Calculated properties

r2SCAN run on Cu2Al2Se3S in C2, monoclinic finished: one-dimensional r.m.s. amplitude of vibration of copper atoms at 0 K = 0.054 angstrom, one-dimensional r.m.s. amplitude of vibration of aluminum atoms at 0 K = 0.052 angstrom, one-dimensional r.m.s. amplitude of vibration of selenium atoms at 0 K = 0.042 angstrom, one-dimensional r.m.s. amplitude of vibration of sulfur atoms at 0 K = 0.050 angstrom
r2SCAN and r2SCAN+rVV10 run on CdI2-type SiS2 finished: maximum polar-mode LO frequency ωLO = 592 cm⁻¹
r2SCAN and r2SCAN+rVV10 run on In2S3 in Cmc21 (remark: signs depend on the cell's orientation) finished: ionic Pockels coefficient r23 = 1.69 pm/V, ionic Pockels coefficient r33 = -0.77 pm/V, ionic Pockels coefficient r42 = 0.14 pm/V, ionic Pockels coefficient r51 = -0.82 pm/V, ionic Pockels coefficient r13 = -0.18 pm/V
r2SCAN+U run on Mn3Ga2O8 in C2/m, monoclinic finished: rms displacement u_rms of Mn along [100] at T = 298 K = 0.079 angstrom, root-mean-square displacement of manganese atoms along b at 298 K = 0.056 angstrom, u_rms,∥c(Mn, 298 K) = 0.068 angstrom, rms displacement u_rms of Ga along [100] at T = 298 K = 0.066 angstrom, root-mean-square displacement of gallium atoms along b at 298 K = 0.060 angstrom, u_rms,∥c(Ga, 298 K) = 0.073 angstrom
r2SCAN+rVV10 run on In2Se5 in I4/m, tetragonal, at a temperature of 600 K finished: κL along a in a single 100 nm grain = 0.83 W/m·K, κL ∥ b (within one 100 nm grain) = 0.83 W/m·K, c-axis lattice thermal conductivity of a single 100 nm grain = 1.1 W/m·K
r2SCAN+rVV10 run on As2S5 in C2/c, monoclinic, at a temperature of 300 K finished: cubic force at classical thermal amplitudes (% of harmonic) = 17, 4ph percentage of the scattering rate of heat-carrying modes = 17, percentage of lattice thermal conductivity from wave-like tunnelling = 17
PBEsol+U run on Ni2ScSbO6 in R3, rhombohedral finished: maximum polar-mode LO frequency ωLO = 697 cm⁻¹
r2SCAN+rVV10 and r2SCAN run on HgAsP in R3m, rhombohedral finished: maximum longitudinal piezoelectric stress coefficient = 0.22 C/m2, largest longitudinal piezoelectric charge coefficient = 15.6 pC/N, absolute hydrostatic piezoelectric constant dh = 5.9 pC/N, largest longitudinal open-circuit electric field per unit uniaxial stress = 133 mV m/N, max. thickness-mode k² = 1.7 %, maximum effective transverse piezoelectric coefficient e31,f = 0.17 C/m2